r2SCAN gives ordered Mg0.4Zn0.2Cd0.4O (Cm) a mixing energy relative to Mg2Zn3O5 and Mg2Cd3O5 in the Imm2 structure of 4.142 meV/atom.